C3H9Br3P2 (P2_1/c, #14) by r2SCAN+rVV10 → ΔE(VB1–VB2) 0.06 eV
Ag3AsO4 (R3c, #161) by r²SCAN → ΔE(VB1–VB2) 0.10 eV
Na4Ag2SbP (Amm2, #38) by r²SCAN → ΔE(VB1–VB2) 0.13 eV
RbI2Br (Cm, #8) by r2SCAN+rVV10 → ΔE(VB1–VB2) 0.20 eV
C12H15ClO3 (P2_1, #4) by r2SCAN+rVV10 → ΔE(VB1–VB2) 0.01 eV
K2Pb(SeO4)2 (R-3m, #166) by r²SCAN → ΔE(VB1–VB2) 0.43 eV
Ba2MgS2Br2 (I4/mmm, #139) by r2SCAN+rVV10 → ΔE(VB1–VB2) 0.36 eV
BaAgAuS2 (Cmme, #67) by r²SCAN → ΔE(VB1–VB2) 1.06 eV
CsAlP2Se2S5 (C2) by r2SCAN+rVV10 → ΔE(VB1–VB2) 0.13 eV
Fr2Tl3Br5 (C2/m, #12) by r2SCAN+rVV10 → ΔE(VB1–VB2) 0.11 eV
RaGa2SiS6 (P1) by r²SCAN → ΔE(VB1–VB2) 0.13 eV
Ag2Hg2Te3O12 (P2_1/c, #14) by r²SCAN → ΔE(VB1–VB2) 0.00 eV